Computed values

According to AM05, Pt₅W (P6̄2m) (remark: doubtful: it includes the strain energy of another functional's geometry) has an enthalpy of formation of -0.17 eV per atom.
At the mBJ level, Al₄InPSb₄ (I4̄) shows a computed Eg^dir of 1.997 eV.
According to r2SCAN, Ni₂Co₃RuTa₂ (Cmmm) has an average DOS within approximately ±0.2 eV of the Fermi level of 0.383 states/eV per atom, a near-EF spin polarization of -66.70 %, a VRH shear modulus G of 124.4 GPa, a Hill-averaged Young's modulus of 317.5 GPa, a max. atomic spin moment ms of 1.148 μB and a ν_VRH of 0.276.
At the PBEsol+D3(BJ) level, Al₂Mg₂Se₃Te₂ (P3̄m1) (remark: doubtful: it includes the strain energy of another functional's geometry) shows an enthalpy of formation of -0.81 eV per atom.